First-principles data

Within HSE, N on O's site next to Sr on Hf's site in monoclinic HfO2 [P21/c] (remark: the host may rearrange around N_O(+3); the host may rearrange around Sr_Hf(0)) is found to have a binding energy of the complex for N_O^3+ + Sr_Hf^0 -> (N_O-Sr_Hf)^3+ (isolated defects minus complex) of 2.84 eV.